AgAlTe₂ (space group Pna2₁)
functional: DD-RSH-CAM
theoretical energy band gap: 2.43 eV
observed: AgAlTe2 (chalcopyrite, I-42d): band gap = 2.27 eV (300 K)

Pt2B (space group Pnnm), at 8 GPa
functional: r2SCAN
longest center-to-vertex distance in the Pt coordination polyhedron: 2.150 Å
(V − V0)/V0: -3.005 %

Li₂YLuS₄ (space group I4̄m2)
functional: r2SCAN
formation energy per atom: -2.12 eV/atom

Na₄GaCl₅ (space group C2/m), -2% biaxial strain in the (001) plane
functional: PBEsol
hole effective mass (harmonic mean over directions): 1.978 m_0
strain energy per atom: 3.308 meV per atom
half-trace of the in-plane stress tensor (compression negative): -1.006 GPa